When the reaction Ru(CH2CHCHCH2)(PhEt)* → Ru(cyclo[C(CH2CH2)CHCHCHCHCH])(CH2CHCHCH2)* + H* on Ru(10-15) precovered with 11.8 H per nm² (1.69 nm² cell, PhEt: ethylbenzene) is calculated with harmonic transition-state theory on r2SCAN+rVV10//rev-vdW-DF2 (remark: the same calculation in rev-vdW-DF2 missed its lab check on clean surfaces' barriers; an adsorbate's ring lies on the surface, and has nearly left its metal; may be too fast, as any rise to the separated fragments isn't counted), the base-10 logarithm of the forward reaction rate constant in s⁻¹ at 200 °C is 1.4, the base-10 logarithm of the forward reaction rate constant in s⁻¹ at 300 °C is 3.2 and the base-10 logarithm of the forward reaction rate constant in s⁻¹ at 400 °C is 4.5.